Computed values

IrRhZn4Si2 (P-6m2), (11-20) surface, 8.1 Å film; r²SCAN+SOC (remark: doubtful: the cells may differ in a second way, such as a distortion that only some of them made, so their differences needn't come from the stated change); work function: 4.86 eV
Pd₃S (Cmcm), (100)-oriented surface, 7.3 Å film; PBEsol; work function: 4.27 eV
Co₂C (dicobalt carbide) (Pnnm), (110)-oriented surface, 12.2 Å film; LDA; work function: 4.22 eV
Rh8Sn (I4/mmm), (001) surface, 3.8 Å film; r²SCAN+D3(BJ); work function: 5.03 eV
BaPtTe (P6₃/mmc), (112̄0)-oriented surface, 9.2 Å film; r²SCAN; work function: 2.97 eV
Au₂SnSb (R3̄m), (112̄0)-oriented surface, 4.1 Å film; r²SCAN+SOC; work function: 4.34 eV
Ta5Pt (C2/m), (100) surface, 4.8 Å film; r²SCAN; work function: 3.62 eV
MoCo₂, thin film exposing the (001) face, about 8 Å thick ({0001} on the underlying hexagonal axes), with Ru for the outermost Co; r²SCAN; work function: 5.10 eV